DFT results

Calculations on ordered MgSiAs0.5P1.5 (C2) with AMSET without the carriers' screening of phonons (r²SCAN's bands fitted to HSE06's, with spin-orbit coupling) yield a peak power factor with holes at 900 K by AMSET along the best axis of 17.5 μW/(cm K²), a conductivity with 10¹⁹ holes per cm³ at 900 K by AMSET of 14 S/cm and a mobility with 10¹⁹ holes per cm³ at 900 K by AMSET of 8 cm²/(V s).